First-principles data

Task: estimate the transition-state theory on rev-vdW-DF2//r2SCAN+rVV10 (no better than guessing on published processes) result for the initial uptake of HfCl4 after the inhibitor isopropanol (100 Pa; a full layer wherever it stays) on bare W(110) versus amorphous SiO2 with 4.1 OH per nm² (precursor at 10 Pa) (remark: this method missed its lab check on sticking probabilities; first steps on ideal surfaces, not a film's selectivity; one patch of a glass that a learned potential made; the slab has a lower form; this approach missed its lab check on selectivity; uptake on SiO2 is rough; uptake on W(110) is rough).
Answer: log10(R_W(110)/R_SiO₂) for uptake at 150 °C -14.6 and log10(R_W(110)/R_SiO₂) for uptake at 250 °C -12.3